Computed values

1. NbC, (001) film, about 9 Å thick, with Hf for the outermost Nb: PBE vacuum work function 3.50 eV
2. Mg2Sb3 in P-3m1, (11-20) slab, 9.6 Å film: PBE+D3(BJ) vacuum work function 4.05 eV
3. NbTiO4 in I-4m2, (100) slab, 5.9 Å film: PBEsol (remark: doubtful) vacuum work function 3.52 eV
4. NiRuSi4 in P4/mmm, (101) slab, 12.8 Å film: PW91 vacuum work function 4.93 eV
5. LiGe in I41/a, (110) surface, 10.5 Å film: PBEsol vacuum work function 3.78 eV
6. WTaS4 in Cm, two-dimensional structure, 2 layers: rVV10 vacuum work function 5.95 eV
7. NbTaN in P4/nmm, (100) slab, 7.9 Å film: r2SCAN vacuum work function 3.59 eV
8. dicobalt boride (Co2B) in I4/mcm, (101) slab, 4.8 Å film: LDA vacuum work function 4.89 eV
9. MoTaS4, P_S (next to 1 Mo and 2 Ta) in a sheet, 12.5% P: PBE (remark: doubtful) vacuum work function 5.92 eV
10. ε-FeSi-type nickel monosilicide, (001) slab, 8.9 Å film: PBEsol vacuum work function 4.80 eV; vs observed: NiSi (Pnma): work function 4.84 eV (approximate value)
11. Ru2TaTi in P4/mmm, (110) slab, 8.7 Å film: r2SCAN vacuum work function 4.64 eV
12. Sc2AlN3 in Immm, (001) surface, 4.6 Å film: vdW-DF2 vacuum work function 3.24 eV
13. BC17, sheet: PBE vacuum work function 5.38 eV
14. platinum diarsenide (PtAs2), thin (001)-oriented layer, about 11 Å thick, with Bi for the outermost As: PBEsol vacuum work function 3.85 eV
15. HfTiSi2 in P21/m, (110) surface, 6.0 Å film: PBE vacuum work function 3.37 eV
16. CaF2-type cobalt disilicide, (111) slab, 12.4 Å film: optB86b-vdW vacuum work function 5.16 eV; vs observed: CoSi2 (Fm-3m): work function 4.4 eV (approximate mid-value of reported values)